When Mg2CdZnTe4 (I-42m) is calculated with M08-SO, the calculated lowest direct band-gap energy E<sub>dir</sub> is 3.609 eV.